Simulation summary

With HSE06, we obtain for Ba2SmUO6 (space group I4/m) (remark: 4f levels left out) a theoretical band gap of 3.95 eV.
Calculations on LiCr5Se8 (space group Cm) with HSE06 yield a theoretical band gap of 1.02 eV.
Calculations on Na3BaSr2As2P (space group Amm2) with HSE06 yield a theoretical band gap of 1.76 eV.
Calculations on RhBiP (space group P2_1/c) with HSE06 yield a theoretical band gap of 0.06 eV.
Calculations on Mg2Cd2O3(OH)2 (space group P-3m1) with HSE06 yield a theoretical band gap of 2.75 eV.
With HSE06, we obtain for C6H4N10S2Zn (space group C2/c) a theoretical band gap of 2.40 eV.
Calculations on C12H13N5O5 (space group P21) with HSE06 yield a theoretical band gap of 3.93 eV.
Calculations on CaIrIn3 (space group Pnma) with r2SCAN yield a theoretical band gap of 0.00 eV.
Calculations on TiBr3 (space group P-1) with HSE06 yield a theoretical band gap of 2.35 eV.
Calculations on Rb2KCrBr6 (space group P2_1/c) with r2SCAN+U+rVV10 yield a theoretical band gap of 2.34 eV.
Calculations on Cu2NpIrO8 (space group Cmmm) with r2SCAN+U yield a theoretical band gap of 0.16 eV.
With HSE06, we obtain for Rb2TlVI6 (space group R-3) a theoretical band gap of 1.73 eV.